First-principles data

gas-phase dissociation Hf(NEtMe)2⁺ (rearranged) → Hf(NEtMe) + NEtMe⁺ (rearranged)
functional: ωB97M-V//ωB97X-D3(BJ)
remark: not checked against measurements
reaction energy for dissociation at 0 K: 3.64 eV

gas-phase dissociation RuMe(CO)⁻ → RuMe⁻ + CO
functional: ωB97M-V//ωB97X-D3(BJ)
remark: not checked against measurements; a ground state's spin is unsure; spin-contaminated
reaction energy for dissociation at 0 K: 2.27 eV

gas-phase dissociation SiMe3(NMe2)⁺ → SiMe2(NMe2) + CH3⁺
functional: ωB97M-V//ωB97X-D3(BJ)
remark: not checked against measurements
reaction energy for dissociation at 0 K: 6.15 eV

gas-phase dissociation SiMeCl2⁺ → SiCl2 + CH3⁺
functional: ωB97M-V//ωB97X-D3(BJ)
remark: not checked against measurements
reaction energy for dissociation at 0 K: 4.51 eV

fragmentation pathway [CHF2OCH3]⁺ → CHF2OCH2 + [H]⁺ (gas phase), parent molecule: difluoromethyl methyl ether
functional: ωB97M-V//ωB97X-D3(BJ)
remark: not checked against measurements
reaction energy for dissociation at 0 K: 6.73 eV

the gas-phase dissociation SnMe3(O2CH)⁺ → SnMe3⁺ + O2CH
functional: ωB97M-V//ωB97X-D3(BJ)
remark: not checked against measurements
reaction energy for dissociation at 0 K: 2.02 eV

the gas-phase dissociation CH2FCHF⁺ → CH2FCH⁺ (rearranged) + F, parent molecule: 1,2-difluoroethyl radical
functional: ωB97M-V//ωB97X-D3(BJ)
remark: not checked against measurements
reaction energy for dissociation at 0 K: 3.66 eV

the gas-phase dissociation SiH2ClI⁻ → SiHClI + H⁻
functional: ωB97M-V//ωB97X-D3(BJ)
remark: not checked against measurements
reaction energy for dissociation at 0 K: 3.79 eV